[DFT (r2SCAN)] In4HgAs4Se in R3m, [0001]–[1-100] shear strain: +1.5%: average nearest-neighbor distance ⟨dNN⟩ = 2.623 Å, minimum distance from As to its nearest neighbors = 2.572 Å, longest As–X distance (X = first-shell neighbor) = 2.657 Å
[DFT (r2SCAN)] TiMoRu2 in P4/mmm, +1.6% biaxial strain in the (100) plane, other dimensions held: average nearest-neighbor distance ⟨dNN⟩ = 2.665 Å, minimum distance from Ti to its nearest neighbors = 2.631 Å, longest Ti–X distance (X = first-shell neighbor) = 2.631 Å